Calculated properties

With rev-vdW-DF2, we obtain for an ordered monolayer of the thiol C7H8S (R-SH → RS* + H*, R = benzyl, H* on a surface anion) on clean wurtzite ZnO(10-10) (3.98 molecules/nm², 2 per cell) a mean number of bonds to the surface of 1.5 per molecule and a mean bond length from the molecule's S to the surface's Zn of 2.35 Å.
With HSE06, we obtain for the F_i defect in calcium difluoride (CaF2) (space group #225) (μ_tot(q = +1) = 0 μB, μ_tot(q = 0) = 1 μB) (remark: the spin is unsure; may be a broken-symmetry spin state; one vibration describes it poorly; such barriers missed their lab check, and real ones can be far lower) a classical capture barrier from the configuration-coordinate curves (hole capture at charge 0) of 0.24 eV and a Marcus capture barrier (hole capture at charge 0) of 0.22 eV.
Calculations on CHCCHCHCHCC* → CCCHCHCHCC* + H* on Rh(100) with rev-vdW-DF2 (remark: not checked against measurements) yield a reaction energy (each species adsorbed separately) of 0.28 eV.
Calculations on the aqueous conversion of [WO3(C2H3NO2)]²⁻ (distorted trigonal bipyramidal, singlet, ligand bound by 1 O on N and 1 carbonyl O) to [WO3(C2H4NO2)(OH)]²⁻ (octahedral, singlet, ligand bound by 1 O on N and 1 carbonyl O, protonated at amide N) (balanced by liquid water; ligand, in any protonation state: acetohydroxamate) with LC-ωPBE-D3(BJ)/SMD//B3LYP-D4 with no outer waters (remark: not checked against measurements) yield a standard Gibbs energy change at 25 °C of 18.9 kJ/mol.
Calculations on gaseous GaH2(hmds) (name: (bis(trimethylsilyl)amido)dihydridogallium) with binary-encounter-Bethe (BEB) theory on Hartree-Fock orbitals with an ωB97M-V threshold (remark: not checked against measurements) yield a total electron-impact ionization cross section at 10 eV of 0.192 Å², a total electron-impact ionization cross section at 12 eV of 0.757 Å², a total electron-impact ionization cross section at 15 eV of 3.11 Å², a total electron-impact ionization cross section at 20 eV of 9.95 Å², a total electron-impact ionization cross section at 30 eV of 19.5 Å² and a total electron-impact ionization cross section at 50 eV of 27.2 Å².
With CCSD(T)//ωB97X-D3(BJ), we obtain for the gas-phase dissociation AuMe(PF3) → Au(PF3) + CH3 (remark: not checked against measurements) a bond dissociation energy at 0 K of 3.34 eV.
Calculations on Si–N bond cleavage in water of the SiRN model cluster Si(SiH3)2(NH2)–NHSiH3 by H3PO4 (1 M etchant, 3 more waters treated explicitly, associative channel) with ωB97M-V/SMD//B3LYP-D4 (remark: this method missed its lab check; the change with temperature is unreliable; rough, as its top isn't a saddle; ωB97M-V's Si-N barriers are far below those from measured etch rates) yield a Gibbs energy barrier at 80 °C (largest rise from the reactants or any minimum reached first) of 29.9 kJ/mol, a log10 of the Eyring rate per bond in s⁻¹ (80 °C, 1 mol/L of etchant) of 8.4, a Gibbs energy barrier at 160 °C (largest rise from the reactants or any minimum reached first) of 45.8 kJ/mol and a log10 of the Eyring rate per bond in s⁻¹ (160 °C, 1 mol/L of etchant) of 7.4.
Calculations on the reaction Co(iPr-amd)2(g) + 12 O2(g) → Co(s) + 12 CO2(g) + 4 HCN(g) + 15 H2(g) (iPr-amd: N,N'-diisopropylacetamidinate) with RPBE//rev-vdW-DF2 (remark: this method missed its lab check, putting depositions too far uphill) yield an electronic reaction energy of -38.07 eV, a reaction free energy with each gas at 1 bar (200 °C) of -52.12 eV, a reaction free energy with each gas at 1 bar (300 °C) of -54.42 eV and a reaction free energy with each gas at 1 bar (400 °C) of -56.76 eV.
With r2SCAN, we obtain for an In atom (with a share of the trapped electrons; neighbours O at 2.16, 2.18, 2.25, 2.39 and 2.46 Å; nearest metal In at 2.81 Å; 3.01 Å from the defect) at interstitial H (charge -1; as a hydroxyl; nearest metals Ga at 2.4 Å, In at 2.5 Å, In at 2.6 Å, In at 2.6 Å and In at 2.9 Å) in amorphous oxide of In and Ga in the atomic ratio 2:1 (remark: not checked against measurements; a learned potential made the glass; it may ionize in a larger cell; metals trap two of the electrons, and in HSE06 such forms are almost never as stable as charge +1; without the cell's charged background, about 0.2 eV higher per unit of positive charge; with the core hole its sign may differ) an initial-state In 1s binding-energy shift (relative to its element's mean in the defect-free film) of 0.27 eV and an initial-state In 1s binding-energy shift (relative to the same atom without the defect) of 0.23 eV.
Calculations on the ligand transfer F* + Hacac → acac* + HF, which hands acac to a top Sc atom (originally bonded to 6 F) on ScF3(100) (6-fold coordinated site) (1.62 nm² supercell) with rev-vdW-DF2//r²SCAN+rVV10 (remark: not checked against measurements) yield an adsorption energy before reaction (negative if bound) of -1.62 eV, a reaction energy (from the separated reactants to the separated products) of -0.71 eV, a reaction energy (from the separated reactants to the adsorbed products, before desorption) of -0.96 eV and a desorption energy of the gaseous product of 0.25 eV.
With r²SCAN + one-dimensional multiphonon theory with HSE06 coupling, we obtain for the C_i defect in monoclinic zirconium(IV) oxide (net spin moment: 1 μB for charge +3, 0 μB for charge +2, metastable defect configuration for charge +3) (remark: one charge is never the lowest (negative U); the host also self-traps holes; the repulsion is overstated; such values missed their lab check badly, and real capture can be far faster) a direct multiphonon capture cross-section at 300 K (hole capture at charge +2) of 7.2e-21 cm².
With ωB97M-V/SMD//B3LYP-D4, we obtain for Si–O bond cleavage in SiF3-OZr(OH)3 (zirconium silicate cluster model) by HF in aqueous solution (1 M etchant, 3 more waters treated explicitly, associative channel) (remark: this method missed its lab check; in ωB97M-V/SMD it lies below a neighboring minimum, so is no barrier from that side; includes the metal's uptake of water; the metal may hold too few waters; forms with a further bridge, which can be much lower, were left out) a Gibbs energy of the fourth transition state relative to the separated reactants (H transfer, 25 °C) of -56.7 kJ/mol.
With r²SCAN+rVV10, we obtain for a C atom (in C7H9Ru; bonded to 2 H and 2 C) of the adsorbed product of the step Ru(EtCp)2 → Ru(EtCp)* + EtCp* on bare Ir(111) (coverage 0.98 per nm²) (remark: the product may have lower forms) a bond length C-H of 1.10 Å, a shortest bond length C-C of 1.49 Å, a longest bond length C-C of 1.52 Å and a height above the adsorbate-free surface's top heavy atom of 3.6 Å.
Calculations on a Ga atom (bonded to 4 O and 1 H; to 4 O without the defect; 1.80 Å from the defect) at an O vacancy with two H 4.0 and 5.8 Å away (charge +2; as one H on metal and a hydroxyl; the missing O was bonded to 3 Ga; the metals nearest to the vacant site are Ga at 2.1 Å, Ga at 2.2 Å, Ga at 2.6 Å, Ga at 2.8 Å and Ga at 3.0 Å) in amorphous oxide of In and Ga in the atomic ratio 1:5 with r2SCAN (remark: not checked against measurements; a learned potential made the glass; includes a lasting rearrangement of the glass; without the cell's charged background, about 0.2 eV higher per unit of positive charge; with the core hole its sign may differ) yield an initial-state Ga 1s binding-energy shift (relative to its element's mean in the defect-free film) of 0.36 eV and an initial-state Ga 1s binding-energy shift (relative to the same atom without the defect) of -0.03 eV.
With r2SCAN, we obtain for an N vacancy near the interface of SiO2 on Si3N4 (model 2) (distance to interface 2 = 6.3 Å, in a-Si3N4, Si coordination number 3) (remark: one site in one model; the defect moves or rebonds away from this site; not converged with the cell's size; the same calculation in HSE06 missed its lab check) an effective correlation energy U (charge -1) of 1.31 eV and an effective correlation energy U (charge -2) of 0.07 eV.
With r2SCAN, we obtain for Be_Ti substitutional defect in amorphous Ti35Al15N50 (unweighted average over sites) (remark: not checked against measurements; a learned potential made the glass; only 1 site gave a value; sites were chosen for an easy hop of the host's atom) a binding energy to a neighbouring Ti vacancy (positive if they attract) of -0.51 eV, a barrier to hop into a neighbouring Ti vacancy of 0.29 eV and an activation energy of the vacancy hop relative to Ti's own (barrier difference less binding) of 0.18 eV.
With HSE06 (relaxed in HSE06), we obtain for a single H trapped at an O vacancy in amorphous In–Si–O with an In:Si cation ratio of 14:1 (remark: a learned potential made the glass; not checked against measurements; only 6 of 12 sites gave a value) a standard deviation over sites of the reaction energy per H of filling the vacancy from H2 gas (charge 0 when empty and +1 when filled, Fermi level at the conduction band minimum) of 0.26 eV.
With HSE06 on r²SCAN geometries, we obtain for heavily magnesium-doped GaAlAs2 (P-4m2) with 12.5% aluminum-site substitution (1.4×10²¹ cm⁻³) (ordered alloy, periodically repeated neutral dopants, lattice constants fixed at the undoped r2SCAN values, no SOC) (remark: not checked against measurements) a Fermi level below the valence band edge of 0.257 eV and a Fermi level below the conduction band edge of 2.023 eV.
With LAK on r²SCAN geometries, we obtain for an O atom (bonded to 2 In and 1 Ga at 1.83 to 2.26 Å) in amorphous oxide of In and Ga in the atomic ratio 1:2 (defect-free, melt-quenched sample 4) (remark: such values missed their lab check; a learned potential made the glass) a quadrupole coupling C_Q of ¹⁷O of 5.91 MHz.
Calculations on one NO molecule in Si36O75H6 model of amorphous SiO2 with a 1:6 OH-to-Si ratio (at one cell's bottleneck, in a ring of 6 Si and 6 O atoms, centred 1.96 Å from the nearest atom of the undisturbed glass, closest contact N to O 2.40 Å) with transition-state theory on r²SCAN+rVV10 (remark: not checked against measurements; the glass is a bond-switching model; the search can miss sites where the gas takes an electron or reacts; uncertain by an order of magnitude or more; a real film may be far more permeable) yield a log10 of the permeability in mol/(m s Pa) (that cell's, dilute gas, 25 °C) of -33.7, a log10 of the permeability in mol/(m s Pa) (that cell's, dilute gas, 200 °C) of -27.1 and a log10 of the permeability in mol/(m s Pa) (that cell's, dilute gas, 400 °C) of -23.8.
With RPBE//rev-vdW-DF2, we obtain for the decomposition of CoCl2* to CoCl* + Cl* on the Al/Co termination of CoAl(110) in the presence of preadsorbed aluminum (14.3 atoms/nm²) (supercell area of 0.91 nm²) (remark: the surface itself rearranges; an adsorbed state may be short-lived) a reverse activation barrier from the separately adsorbed products of 0.40 eV.
With HSE06 ΔSCF on r²SCAN+rVV10 geometries, we obtain for a C atom (in C9H24HfN3; bonded to 3 H and N; C-N 1.45 Å; one of 2 alike) of reacted Hf(NEtMe)4 (split into C9H24HfN3 (on Al and N) and C3H8N (on Al)) on bare AlN(10-10) (coverage 0.59 per nm²) (remark: its lab check passed, but had no case like this; other products may be lower) a core-level C 1s binding energy (from the vacuum level of the adsorbate-free surface, calibrated to one measured line) of 290.94 eV.
Calculations on gaseous AlCl3(NHMe2) (name: trichloro(dimethylamine)aluminium) with binary-encounter-Bethe (BEB) theory on G0W0 levels//ωB97X-D3(BJ) (remark: this method missed its lab check) yield a peak total electron-impact ionization cross section of 21.1 Å².
With r²SCAN on HSE06 geometries, we obtain for Cd on In's site in bixbyite In2O3 (space group Ia-3) (charge +1, spin 1, on the In site with 6 O at a mean 2.19 Å, about C2 symmetry, nucleus: Cd with 6 O at 2.15 to 2.36 Å, part of the defect, 2.34 Å from the atom with the most spin) (remark: a lower, rearranged state exists) a net spin on the atom (in its Voronoi cell) of 0.096 electrons.
With HISS, we obtain for Ru on In's site in zinc-blende InP (space group F-43m) (net spin 0 μB at charge +1 and 1 μB at charge 0) (remark: from an extrapolated curve; such barriers missed their lab check, and real ones can be far lower) a classical capture barrier from the configuration-coordinate curves (electron capture at charge +1) of 0.41 eV.
With HISS, we obtain for the Cl dopant at the O site of amorphous In-Zn-O with cation ratio In:Zn = 1:3 (O site, original bond lengths 2.02 Å (Zn) and 2.11, 2.11, 2.45 Å (In)) (remark: a learned potential made the glass; not checked against measurements; one site in one model) a Fermi level, counted upwards from the conduction band minimum, at which the ion takes two electrons and parts into a neutral O vacancy and a distant ion (charge +1) of 0.47 eV.
Calculations on an unsupported 6-cation-layer Hf0.5Zr0.5O2 (101) slab cleaved from the tetragonal P42/nmc phase (indexed on a 3.6 × 3.6 × 5.2 Å cell, Hf and Zr in alternate planes, with 2 H2O taken up on each face, doped with 2 N for O and 1 O vacancy per 45 Å² cell, dopants in the middle layers) with r²SCAN on r²SCAN+rVV10 geometries (remark: not checked against measurements; sensitive to the arrangement of H; its sign can depend on which middle layer the dopants took) yield a change on doping in the vacuum-level step (face with the higher vacuum level before doping minus face with the lower vacuum level before doping) of -0.62 eV.
Calculations on a short-circuited Ru(0001)/HfO2(111)/Ru(0001) capacitor with a polar Pca2_1 film (6 cation planes thick, hcp Ru strained to fit the film, abrupt single-domain model, polarization counted from cubic fluorite, with 1/2 O added for each outermost cation at its top interface, polarized toward the top interface) with RPBE on r²SCAN+rVV10 geometries (remark: not checked against measurements) yield a shift of the top interface's electron barrier from the stoichiometric interface's of 0.44 eV.
Calculations on a Ga dangling bond (backed by three N) near the interface of SiO2 on the polar faces of Al0.25Ga0.75N (0.6 Å into the Al0.25Ga0.75N from interface 1, the metal face, (0001), of Al0.25Ga0.75N against SiO2, total charge 0, reaction: among the atoms of Ga-Cl + H2O, a step that breaks Al-Cl and forms Al-O) with RPBE (remark: one path at one site in one model; may include a change elsewhere in the stack; the reactants have a lower arrangement; not checked against measurements) yield a reaction energy (final less initial state) of -1.25 eV.
With TASK, we obtain for N on Si's site near the interface of SiO2 on Si(001) (model 3) (d_int = 0.8 Å (in a-SiO2, from interface #1)) (remark: one site in one model; includes a wider rearrangement of the stack; its rebonding leaves an atom further out short of a bond; the same calculation in HSE06 missed its lab check) a transition level above valence band of Si (+1/0) of 0.14 eV and a transition level above valence band of Si (0/-1) of 0.73 eV.
With r²SCAN ΔSCF on r²SCAN+rVV10 geometries, we obtain for a C atom (in C2H7N, which has no bond to the surface; bonded to 3 H and N; one of 2 alike) of reacted Hf(NMe2)4 (split into C6H19HfN3 (with H from the slab, on Hf and O) and C2H7N (with H from the slab, with no bond to the surface)) on hydroxylated m-HfO2(-111) termination (per nm²: 2.3 terminal OH, 2.3 μ-OH, 2.3 H2O) (areal coverage of 0.76 per square nanometer) (remark: not checked against measurements; other products may be lower) a core-level C 1s binding-energy shift (relative to C bonded to 3 H and N in gaseous Hf(NMe2)4, a mean over 8 such atoms) of 0.31 eV, an initial-state part of the C 1s shift (relative to C bonded to 3 H and N in gaseous Hf(NMe2)4, a mean over 8 such atoms) of 1.03 eV and a final-state (screening) part of the C 1s shift (relative to C bonded to 3 H and N in gaseous Hf(NMe2)4, a mean over 8 such atoms) of -0.72 eV.
With r²SCAN+rVV10, we obtain for polar o-HfO2 with 6.25% of the cations replaced by Er and 1.56% of the O sites left vacant as compensation (polar-phase (111) in-plane lattice, ε∥ = +2%, this phase in its lowest-energy epitaxial orientation, single quasirandom Hf30Er2O63 supercell) a volume per cation site of 34.22 Å³ and a mean in-plane stress (positive if tensile) of 6.6 GPa.